LDA run on SrGaSn [P-6m2, #187] finished: shear modulus = 30 GPa, Young's modulus = 74 GPa
r2SCAN+rVV10 run on SrO₂ [I4/mmm, #139] finished: magnetic moment = 0.0 μB per atom
HSE06 run on BaMgCdAs₂ [Cmme, #67], carriers: both finished: electron mass in HSE06, in the lightest direction = 0.24 mₑ, electron mass in HSE06, in the heaviest direction = 1.53 mₑ, assured density-of-states mass of the electrons in HSE06 = 0.44 mₑ, complexity factor of the electrons in HSE06 = 1.4, assured complexity factor of the electrons in HSE06 = 1.4, least vertical distance from the electrons' band to the next, near its edge, in HSE06 = 0.37 eV
r2SCAN run on Ca₆ZrO₈ [Fm-3m, #225] finished: share of the positive part of the expansion at 300 K that modes with a negative Grüneisen parameter cancel, by r2SCAN = 0.00 %, mean linear thermal expansion at 300 K in the full quasi-harmonic approximation by r2SCAN = 11.8 10⁻⁶/K
r2SCAN run on GeO₂ [Pa-3, #205], (201) face finished: surface energy = 1.1 J/m²
r2SCAN+D4 run on Si₂As₂Te₅ [P-3m1, #164] finished: bulk modulus = 37 GPa
Boltzmann equation in the hybrid HSE06 run on InGa₅N₆ [Pmn2₁, #31] finished: share of the lattice thermal conductivity that is tunnelling between modes at 300 K by the Boltzmann equation in HSE06 = 0.30 %, ratio of the best direction's lattice thermal conductivity to the worst's at 300 K by the Boltzmann equation in HSE06 = 1.17, lattice thermal conductivity in its worst direction at 300 K by the Boltzmann equation in HSE06 = 84.08 W/(m K), mean width of the phonons, as a share of their frequency, at 300 K by the Boltzmann equation in HSE06 = 0.22 %, mean lattice thermal conductivity in HSE06 at 300 K = 88.9 W/(m K)
HSE06+D3 run on Cu₂ZnTiTe₄ [I-42m, #121] finished: calculated least direct gap = 1.34 eV, calculated band gap with spin-orbit coupling = 0.98 eV, density = 5.91 g/cm³, energy above competing phases = 190 meV/atom